Calculated properties

formula  symmetry  system  theory  nearest-neighbor distance averaged over all atoms [Å]  film thickness measured between the outermost atomic centers [Å]  minimum interatomic distance [Å]
AlCu  C2/m  (001) surface, 21.6 Å film  DFT-PBE  2.530  20.12  2.447
CSi₂N₄ (010) surface  P2₁/m  t_film = 4.1 Å  DFT-PBEsol  1.514  3.422  1.261
palladium (001) surface  Fm-3m  t_film = 5.9 Å  DFT-PBE  2.770  3.887  2.770
AlAgCo (100) surface  I4mm  t_film = 7.3 Å  DFT-PBE  2.468  5.916  2.318